First-principles data

titanium orthosilicate (space group C2), point defect Ta$_\text{Ti}$, 1/6 substitution; PBEsol (remark: doubtful); net μ$_{spin}$ per cell 0.103 Bohr magnetons; maximum local spin moment 0.014 Bohr magnetons
Pd$_{5}$Ni(10-10) (space group P-3m1), 9.6 Å thick; PBE; DOS near E$_{F}$ (about ±0.2 eV) 1.769 states/eV per atom; spin polarization near E$_{F}$ -46.98 %; maximum local spin moment 0.962 Bohr magnetons
tungsten trisulfide (space group Imma), point defect Li$_\text{i}^{0}$, simulation box of 32 atoms; PBEsol; DOS near E$_{F}$ (about ±0.4 eV) 0.492 states/eV per atom
Nb$_{2}$S$_{5}$ (space group Pmmn); LDA; unit-cell parameter a 4.570 Å; lattice constant b 15.01 Å; unit cell dimension c 4.977 Å; D$_{calc}$ 3.366 g/cc; average nearest-neighbor distance 2.249 Å; closest atom–atom distance 2.142 Å
TiSnS$_{4}$ (space group Imma); PBEsol; mean atomic volume 21.1 Å^3/atom
Fe$_{3}$Pt, (111)-oriented film, roughly 9 Å in thickness, outermost Fe sites occupied by Cu; PW91; maximum local spin moment 2.851 Bohr magnetons
Sn$_{2}$SbBr (space group P-6m2); PBEsol; formation enthalpy -0.28 eV per atom
BeZnSTe(010) (space group Cm), 9.7 Å thick; PBEsol; average nearest-neighbor distance 2.225 Å; slab thickness d between the centres of the outermost atoms 8.513 Å; closest atom–atom distance 2.029 Å